First-principles data

chalcopyrite silver gallium ditelluride, temperature: 300, doping: 20
functional: scattering in proportion to the density of states in r2SCAN with spin-orbit coupling
p-type Seebeck coefficient S (10²⁰ cm⁻³, 300 K, DOS-proportional scattering): 38 uV/K

In2GeSe (space group I-42d, No. 122), temperature: 300, doping: 20
functional: scattering in proportion to the density of states in r2SCAN with spin-orbit coupling
p-type Seebeck coefficient S (10²⁰ cm⁻³, 300 K, DOS-proportional scattering): 96 uV/K